First-principles data

Mo10Si6C (P-31m, No. 162)
functional: PET-OMat-S (machine-learned potential)
remark: without LO-TO splitting
top zone-centre optical mode: 532 cm⁻¹

BaAg2ZnPb (Imm2, No. 44)
functional: WC
remark: doubtful: it includes the strain energy of another functional's geometry
ΔEf: -0.2 eV/atom